Calculations on the reaction Rh(acac)* → Rh* + acac* on Si-terminated MnP-type RhSi(011) (axes b < a < c) (acac: acetylacetonate) with rev-vdW-DF2 (remark: the saddle is mainly another motion than the bond's breaking) yield a length of the breaking Rh-C bond in the transition state of 4.51 Å, a magnitude of the TS imaginary frequency with the slab atoms held fixed of 104 cm^-1, a net Bader charge of the adsorbate at the transition state of -1.82 e and a zero-point energy correction to the forward activation energy of -0.10 eV.

Calculations on the reaction Rh(Cp)* + O* → Rh* + cyclo[CH(O)CHCHCHCH]* on Rh(211) with rev-vdW-DF2 (remark: the saddle is only one stage's, and another may be higher; a much lower path may exist; DFT didn't follow the whole path) yield a length of the breaking Rh-C bond in the transition state of 2.17 Å, a carbon-oxygen distance in the activated complex (bond being formed) of 2.02 Å, a magnitude of the TS imaginary frequency with the slab atoms held fixed of 469 cm^-1, a net Bader charge of the adsorbate at the transition state of -0.37 e and a zero-point energy correction to the forward activation energy of -0.03 eV.